Calculated properties

formula  symmetry  method  volume per atom [Å^3/atom]
Ti3S3Se2Te  No. 156  r2SCAN+D3(BJ)  21